Simulation summary

AgLaSbF in P4/nmm, -3% uniaxial strain along [001] by MS-B86bl -> density of states within about 0.2 eV of the Fermi level 0.031 states/eV per atom
θ-Al2Cu in I4/mcm by r2SCAN+D3(BJ) -> density of states within about 0.2 eV of the Fermi level 0.311 states/eV per atom
Co₄In₃Ge (cobalt indium germanide) in P4/mmm, at 10 GPa by HSE06 -> density of states within about 0.2 eV of the Fermi level 0.276 states/eV per atom, spin polarisation near the Fermi level -22.54 %, largest spin moment on one atom 1.263 μB
Re3Si in Fm-3m by r²SCAN -> density of states within about 0.2 eV of the Fermi level 0.685 states/eV per atom, mean Fermi velocity 4.268 10⁵ m/s, shear modulus (Hill average) 63.66 GPa, Young's modulus (Hill average) 179.7 GPa, elastic constant C11 412.5 GPa, elastic constant C12 299.5 GPa
PdO₂F in C222₁, on the lattice of NiO2F by r²SCAN -> density of states within about 0.2 eV of the Fermi level 0.364 states/eV per atom, shear modulus (Hill average) 41.75 GPa, Young's modulus (Hill average) 119.0 GPa, Poisson's ratio (Hill average) 0.425, longitudinal speed of sound in a polycrystal 6.751 km/s, transverse speed of sound in a polycrystal 2.442 km/s
Al₃Pd₂RhY₂La in Amm2 by PBEsol -> density of states within about 0.2 eV of the Fermi level 0.685 states/eV per atom
Mn-Ir-Pd-Ni compound Mn₄IrPdNi₂ in Cmmm, at 10 GPa by PBEsol -> density of states within about 0.2 eV of the Fermi level 1.345 states/eV per atom, spin polarisation near the Fermi level 14.08 %, largest spin moment on one atom 1.119 μB
La₂MnCuSi₄ (lanthanum manganese copper silicide) in Amm2 by PBEsol -> density of states within about 0.2 eV of the Fermi level 0.651 states/eV per atom, spin polarisation near the Fermi level -39.27 %, largest spin moment on one atom 2.053 μB